Simulation summary

Calculations on NbMoN2 in P-6m2 (-1% biaxial strain in the (0001) plane) with r2SCAN yield a mean density of states in a window of roughly ±0.2 eV centred on E_F of 0.503 states/eV per atom, a Fermi-surface average of v_F of 3.679 10⁵ m/s, a strain energy per atom of 4.765 meV/atom and a mean in-plane stress σ_∥ (positive = tensile) of -7.173 GPa. With PBE, we obtain for ZrVN2 in Pmm2, orthorhombic a mean density of states in a window of roughly ±0.2 eV centred on E_F of 0.639 states/eV per atom, a Fermi-surface average of v_F of 2.342 10⁵ m/s, a spin polarization ratio near the Fermi energy of -30.93 % and a highest spin moment of any atom of 0.367 μB. With PBEsol, we obtain for SnGeCS in R3m (at 16 GPa) a mean density of states in a window of roughly ±0.2 eV centred on E_F of 0.180 states/eV per atom. With PBEsol, we obtain for ZnSbBiS in P4/nmm, tetragonal (at 3 GPa) a mean density of states in a window of roughly ±0.2 eV centred on E_F of 0.176 states/eV per atom. With r2SCAN, we obtain for HfNbO4 in P-4m2, tetragonal (+0.75% uniaxial strain along [100]) a mean density of states in a window of roughly ±0.2 eV centred on E_F of 0.663 states/eV per atom. With optB88-vdW, we obtain for Ni2Cu3 in C2/m, monoclinic (remark: doubtful: the average over energy may be far from the value at the Fermi level itself, and can even change the other way) a mean density of states in a window of roughly ±0.2 eV centred on E_F of 0.769 states/eV per atom. Calculations on ordered In0.5Al0.5BSb2 in Cm, monoclinic (-2% biaxial strain in the (001) plane) with PBEsol yield a mean density of states in a window of roughly ±0.2 eV centred on E_F of 0.139 states/eV per atom, a strain energy per atom of 7.456 meV/atom and a mean in-plane stress σ_∥ (positive = tensile) of -2.482 GPa. With revPBE, we obtain for Ba2MnNiO6 in P4/mmm, tetragonal (+1% uniaxial strain along [110]) a mean density of states in a window of roughly ±0.2 eV centred on E_F of 0.994 states/eV per atom, a spin polarization ratio near the Fermi energy of -0.06 % and a highest spin moment of any atom of 2.480 μB. With MS2, we obtain for Ga3N2As in P3m1, trigonal a mean density of states in a window of roughly ±0.2 eV centred on E_F of 0.101 states/eV per atom. With LDA, we obtain for Li2NiIn in F-43m, cubic a mean density of states in a window of roughly ±0.2 eV centred on E_F of 0.446 states/eV per atom and a Fermi-surface average of v_F of 6.990 10⁵ m/s. With MS2, we obtain for AlB2-type HfB2 in P6/mmm a mean density of states in a window of roughly ±0.2 eV centred on E_F of 0.097 states/eV per atom. With LDA, we obtain for MnSiF6 (manganese hexafluorosilicate) in P4/mmm, tetragonal (on the lattice of MgSiF6) a mean density of states in a window of roughly ±0.2 eV centred on E_F of 0.097 states/eV per atom, a spin polarization ratio near the Fermi energy of 32.53 % and a highest spin moment of any atom of 4.429 μB.